Calculations on CO on am-SiO$_2$ with a surface OH concentration of 4.1×10¹⁴ cm⁻² (molecularly adsorbed at 0.69 per nm²) with RPBE-D3//r2SCAN+rVV10 (remark: the same calculation in r2SCAN+rVV10 missed its lab check; one small patch, and a learned potential made the glass; the surface is metastable, as it has a lower form) yield an adsorption energy (negative if bound) of -0.32 eV.